t-ZrO$_{2}$:Ga (P42/nmc) with 6.25% Ga on the cation sublattice and 1.56% charge-compensating V_O on the O sublattice (clamped to the polar phase's (001) plane at 0% biaxial strain, in its own lowest orientation, one quasi-random Zr30Ga2O63 cell) was studied in r2SCAN (remark: the same calculation in r2SCAN+rVV10 missed its lab check), where its orientationally averaged static dielectric constant, clamped cell equals 49.0, its clamped static out-of-plane κ for a fourfold axis lying in the film plane equals 64.3, its smallest eigenvalue of the static ε$_{r}$ tensor at zero strain change equals 18.6, its middle eigenvalue of the static dielectric tensor at fixed strain equals 59.0 and its largest principal static ε$_{r}$ at constant strain equals 69.3.
Within r2SCAN+rVV10, polar orthorhombic (Pca21) HfO2 with Ca on 6.25% of the cation sites and compensating vacancies on 3.12% of the O sites ((001) film at 0% biaxial strain, one quasi-random Hf30Ca2O62 cell) (remark: not checked against measurements) is found to have an orientationally averaged static dielectric constant, clamped cell of 20.7, a clamped out-of-plane dielectric constant of the film (static) of 21.9, an average ion-clamped dielectric constant ε$_{∞}$ of 4.61, a κ along the long axis a (static, fixed strain) of 18.7, a strain-clamped static dielectric constant ε$_{bb}$ of 21.4 and a static dielectric constant parallel to the polarization axis c at constant strain of 21.9.
P21/c monoclinic HfO$_{2}$ with 12.5% Al and 6.25% Ge cation-site substitution and 3.12% compensating O-site vacancies (stress-free, one quasi-random Hf26Al4Ge2O62 cell) was studied in r2SCAN, where its orientationally averaged static dielectric constant, clamped cell equals 18.8, its smallest eigenvalue of the static ε$_{r}$ tensor at zero strain change equals 16.3, its middle eigenvalue of the static dielectric tensor at fixed strain equals 19.3 and its largest principal static ε$_{r}$ at constant strain equals 20.9.
Within r2SCAN+rVV10 with PBEsol's Born charges and ε∞, rutile-type TiO$_{2}$ with 2 substitutional Al on the Ti sublattice and 1 vacancy on the O sublattice per 16-formula-unit cell (lowest arrangement found, (110) film at -1% biaxial strain, space group Fmm2, the ideal rutile cell's axes a ≤ b, single domain at 0 K and fixed strain) (remark: this method missed its lab check; the rutile cell can't hold a distortion that may lower it; functionals disagree on how polar it is; for one orientation of the dopants; the cell is polar, so this may be a frozen ferroelectric's response; undoped rutile TiO2 comes out much too soft) is found to have a mean zero-frequency dielectric permittivity ε(0) of 114, a static dielectric constant ε$_{s}$ normal to the film plane of 105, a static k-value in the a direction of 74.2, a zero-frequency dielectric constant for E ∥ b of 74.2 and an ε$_{c}$(0) of 192.